{"formula": "gaseous CaF2", "xc": "PBE0-D3(BJ)", "interatomic distance between the central calcium atom and the fluorine atom of the ligand [angstrom]": 1.987, "IAO charge on the central Ca [e]": 1.92, "Bader charge of the central Ca atom [e]": 1.67}
{"formula": "amorphous InGaZnO4 with 6.9 OH groups/nm²", "case": "C atom (bonded to 3 H and O) of intact adsorbed MeOH, adsorbate coverage of 0.86 per nm²", "xc": "HSE06 ΔSCF on r2SCAN+rVV10 geometries", "remark": "not checked against measurements; one small patch, and a learned potential made the glass; the surface is metastable, as it has a lower form; at best metastable, as a reacted form is lower", "C 1s BE shift referenced to C with 3 H and one O as bonded neighbours in methanol vapour [eV]": -0.70}
{"formula": "bilayer of WSSe (S-W-Se from the bottom) on MoSSe (Se-Mo-S from the bottom) in AbA AcA stacking", "case": "atomic planes listed from the bottom, A/B/C for anions, layers strained to share one in-plane unit cell", "xc": "rev-vdW-DF2", "remark": "not checked against measurements", "potential step ΔV (upper minus lower vacuum) [mV]": -3.1}
{"formula": "one Ru atom on free-standing graphene with a six-atom hole (one ring) whose 6 rim atoms each carry one F", "xc": "r2SCAN+rVV10", "remark": "not checked against measurements; a trap on the path costs more to leave; the highest hop lies on one face, not in the crossing", "activation energy for penetration of the sheet from the site where it lands [eV]": 1.22}
{"formula": "(CH3)3CN loss from MoO((CH3)3CN)* to give MoO* + (CH3)3CN* on molybdenum (111)", "xc": "harmonic transition-state theory on r2SCAN+rVV10//rev-vdW-DF2", "remark": "the same calculation in rev-vdW-DF2 missed its lab check on barriers", "log10(kf/s⁻¹) at 200 °C": -1.0, "log10(kf/s⁻¹) at 300 °C": 1.4, "log10(kf/s⁻¹) at 400 °C": 3.1, "log10 of the reverse reaction rate per site in s⁻¹ at unit coverages and 300 °C": 7.8}
{"formula": "low quartz (silica)", "case": "O–C complex (O_i–C_Si), charge -1, spin 1/2, about C1 symmetry, nucleus: Si with 4 O at 1.58 to 1.63 Å, 3.59 Å from the atom with the most spin", "xc": "HSE06", "remark": "this charge is never the stable one", "net spin within the atom's Voronoi cell [electrons]": 0.001, "d-orbital spin population in the atom's PAW sphere [electrons]": 0.001}
{"formula": "cubic scandium trialuminide", "sg": "No. 221", "case": "free-standing 3.06 nm thick (100) film, 15 atomic planes thick, aluminum outermost on each side", "xc": "RPBE on rescaled r2SCAN geometries", "remark": "this method missed its lab check on elements' work functions", "electron work function [eV]": 4.25}
{"formula": "Rh(111) (clean surface)", "case": "N atom (bonded to 2 C and Zr) of intact adsorbed Zr(NMe2)4, adsorbate coverage of 1.01 per nm²", "xc": "RPBE ΔSCF on r2SCAN+rVV10 geometries", "remark": "not checked against measurements; the hole is probably overscreened in this small cell; a charge-transfer final state, so the main line may lie higher", "N 1s photoemission binding-energy shift ΔEb from the N site bonded to 2 C and Zr in the gas-phase TDMAZr precursor, corrected by adding the surface's pre-adsorption work function [eV]": -0.01}